DFT results

Formula; Symmetry; System; Functional; Remark; Result
orthorhombic Ga3Mo3Nb3ScTi2; No. 35; -; r²SCAN+SOC; -; V/N 16.5 Å^3/atom
tetragonal AlBF4; No. 121; -; DFT-PBEsol; doubtful: two programs disagree under PBEsol; V/N 15.4 Å^3/atom
tetragonal GaGePt2Sr2; No. 99; -; optB88-vdW; without LO-TO splitting; maximum zone-center phonon frequency (no LO-TO splitting) 168 1/cm
hexagonal BaPtZn; No. 187; -; DFT (r2SCAN); -; formation energy per atom -0.73 eV atom⁻¹
tetragonal Mg5O6Zn; No. 115; at 6 GPa; PET-OMAD-S (machine-learned potential); -; V/N 13.8 Å^3/atom
trigonal AgCl6GeTl; No. 149; -; hybrid DFT (HSE06); -; calculated energy band gap 2.85 eV
cubic Cu4LiNb; No. 216; -; PET-OMat-S (machine-learned potential); -; bulk modulus 113 GPa
tetragonal AgCoNi; No. 107; -; hybrid DFT (HSE06); doubtful: the cell isn't fully relaxed; formation energy per atom 0.08 eV atom⁻¹
hexagonal LaPdTe; No. 187; -; SG4; -; "product of resistivity and electron mean free path in the ab plane 26.87 10⁻¹⁶ Ω m²; ρ × λ parallel to the c axis 8.999 10⁻¹⁶ Ω m²"
cubic CdF6Th; No. 225; -; PET-MAD-S 1.6 (machine-learned potential); without LO-TO splitting; maximum zone-center phonon frequency (no LO-TO splitting) 611 1/cm
CaLa2Zn; P4/mmm; -; hybrid DFT (HSE06); -; formation energy per atom -0.16 eV atom⁻¹
trigonal InNi2PdSb; No. 156; -; hybrid DFT (HSE06); -; min. optical phonon freq. at Γ (imag. as negative) 89.64 1/cm